{"formula": "oxidative addition reaction RhCl3 + CH3CH2I → Rh(C2H5)Cl3I in the gas phase", "xc": "ωB97X-D3(BJ)", "remark": "a ground state's spin is unsure", "Hirshfeld charge on the Rh in the first reactant [e]": 0.47}